Calculated properties

A (1 1 2) slab of Mn-Fe-Ga compound MnFeGa₂ (I4/mmm) was studied in r²SCAN, where its surface energy equals 1.23 J/m². Within Eliashberg theory (on r2SCAN's linear response, with PBEsol's spin-orbit correction), La₂SnO (lanthanum tin oxide) (P4/nmm) is found to have a Sommerfeld coefficient γ in r2SCAN, with any correction for spin-orbit coupling of 3.46 mJ/(mol K²), a superconducting temperature by anisotropic Eliashberg theory in r2SCAN, with any correction for spin-orbit coupling of 0.3 K, an electron-phonon coupling λ in r2SCAN, with any correction for spin-orbit coupling of 0.34, a superconducting temperature by isotropic Eliashberg theory in r2SCAN, with any correction for spin-orbit coupling of 0.0 K, a product of λ and the phonons' mean square energy of 159 meV² and a logarithmic mean energy of the phonons that couple in r2SCAN, with any correction for spin-orbit coupling of 15.2 meV. Within r²SCAN, a (0 1 3) slab of Y-Ni-Ga compound Y₂Ni₂Ga (Immm) (NM calculation) is found to have a surface energy of 1.39 J/m². Within Boltzmann equation in r2SCAN, with S's mass set to 91, Zr₃AuS (zirconium gold sulfide) (Cmcm) (temperature: 300, mass of: S, mass: 91.0) (remark: without scattering by electrons; metallic, and in good metals electrons carry most of the heat; the lattice part leaves out scattering by electrons, so may be too high) is found to have a mean lattice thermal conductivity at 300 K by the Boltzmann equation in r2SCAN, with one element's mass changed of 3.12 W/(m K), a lattice thermal conductivity in its best direction at 300 K by the Boltzmann equation in r2SCAN, with one element's mass changed of 4.51 W/(m K), a lattice thermal conductivity in its worst direction at 300 K by the Boltzmann equation in r2SCAN, with one element's mass changed of 1.93 W/(m K), a ratio of the best direction's lattice thermal conductivity to the worst's at 300 K by the Boltzmann equation in r2SCAN, with one element's mass changed of 2.34, a mean lattice thermal conductivity with one isotope of each element at 300 K by the Boltzmann equation in r2SCAN, with one element's mass changed of 3.19 W/(m K) and a lattice thermal conductivity along a at 300 K by the Boltzmann equation in r2SCAN, with one element's mass changed of 2.91 W/(m K).